DFT results

* Sr3ZnN in Pm-3m, neutral Zn vacancy, 35-atom cell, from the pure elements: hybrid DFT (HSE06) (remark: doubtful: it includes the strain energy of another functional's geometry) defect formation enthalpy ΔHf 0.38 eV
* orthorhombic MoTa5(010) surface in No. 65, t_film = 20.8 Å: N12 mean density of states in a window of roughly ±0.2 eV centred on EF 1.175 states/eV per atom
* InGaAs2 in R-3m, (11-20) surface, 3.9 Å film: DFT (r2SCAN) average distance from each atom to its closest neighbor 2.472 Å, slab thickness d between the centres of the outermost atoms 2.286 Å, shortest nearest-neighbor distance 2.421 Å
* orthorhombic Ni8PdFeMn2 in No. 38, neutral vacant nickel site (site 4 of 5), 24-atom supercell: DFT (r2SCAN) average outward displacement of the defect's nearest neighbors -0.021 Å, maximum change in position of a host atom 0.112 Å
* MgY2Sc in P4mm, (110) surface, 12.4 Å film: DFT (r2SCAN) WF 3.18 eV
* FeSi-type RuSi, calcium substituting for ruthenium, 1 out of 16: DFT (r2SCAN) substitution energy 2.78 eV
* tetragonal PdKCsH2(110) surface in No. 107, t_film = 6.0 Å: HSEsol IP 3.26 eV
* BaAu2GaAl in I-4m2, neutral H interstitial, 25-atom cell, from the pure elements: DFT (PBEsol) defect formation enthalpy ΔHf -0.20 eV
* orthorhombic ordered HgS0.25Se0.75 in No. 31, chlorine substituting for selenium (site 1 of 2), 1 out of 12: DFT (r2SCAN) unit-cell parameter a 8.757 Å, lattice parameter b 7.568 Å, unit-cell parameter c 7.002 Å, mean distance between the dopant and its 4 nearest neighbours 2.944 Å, volume change per atom 1.137 %
* monoclinic ZrCu2SSeTe in No. 12: r²SCAN+rVV10 (remark: doubtful: it includes the strain energy of another functional's geometry) E_form -0.85 eV atom⁻¹
* rhombohedral IrFeV3Ta3 in No. 146: DFT (PBEsol) bulk modulus K 243 GPa
* rhombohedral Hf2PSe2 in No. 166, two-dimensional (2D) nanosheet, 1-layer-thick film: r²SCAN+D3(BJ) average distance from each atom to its closest neighbor 2.632 Å, geometric thickness (center to center of the outermost atoms) 6.191 Å, unit-cell parameter a 3.698 Å